Computed values

[PBEsol] cubic copper (Fm-3m, no. 225), H atom adsorption on the (100) surface, unreconstructed vicinal (9 -1 1) surface, steps along [011], terrace width 11.4 Å, one H per 7.6 Å of step length, H at a step site, bound to 2 step-edge and 2 terrace Cu atoms: vertical distance above the unrelaxed step edge = 0.54 Å, lateral offset from the unrelaxed step edge toward the lower terrace = -1.30 Å, minimum H-Cu distance = 1.85 Å
[PBEsol] hexagonal elemental ruthenium (P6₃/mmc, no. 194), C atom adsorption on the (0001) surface, fcc-hollow adsorption of C at the close-packed B ledge (triangular riser), binding to 2 Ru in the edge row and 1 in the terrace, line density 1/(8.1 Å), unreconstructed (01-19) vicinal face, terraces of mean width 10.5 Å bounded alternately by A and B ledges: vertical distance above the unrelaxed step edge = 1.03 Å, lateral offset from the unrelaxed step edge toward the lower terrace = -0.63 Å, minimum C-Ru distance = 1.89 Å